Calculations on Ti substituting for Al at the Σ3 (111)[1-10] symmetric tilt grain boundary in CsCl-type RhAl (most stable site, one solute atom per 0.61 nm²) with DFT-r2SCAN yield a shortest Ti-Rh distance from the solute of 2.55 Å, a shortest Ti-Al distance from the solute of 2.87 Å and a Voronoi volume of the Ti solute of 13.5 Å³.